Simulation summary

formula & symmetry & method & result \\
\hline
SrP & C2/m & PET-OMAD-S (machine-learned potential) & highest Γ-point phonon frequency of the simulation cell 507.7 cm^-1 \\
In3NiSr & Fmm2 & r²SCAN & highest Γ-point phonon frequency of the simulation cell 216.4 cm^-1 \\
Mg3Zn3S2Te4 & P1 & HSE & highest Γ-point phonon frequency of the simulation cell 347.8 cm^-1; mixing enthalpy with respect to Imm2 Zn3STe2 and Imm2 Mg3STe2 29.87 meV atom⁻¹ \\
cubic YOH & F-43m & GGA-PBEsol & highest Γ-point phonon frequency of the simulation cell 1079 cm^-1 \\
InSe & I4/mcm & GGA-PBEsol & highest Γ-point phonon frequency of the simulation cell 229.1 cm^-1 \\
Rb2InBr5 & P4/mmm & optB88-vdW & highest Γ-point phonon frequency of the simulation cell 189.0 cm^-1 \\
TaGaO4 & Pnc2 & HSE & highest Γ-point phonon frequency of the simulation cell 879.6 cm^-1 \\
TiPbO3 & Imma & r²SCAN & highest Γ-point phonon frequency of the simulation cell 800.2 cm^-1 \\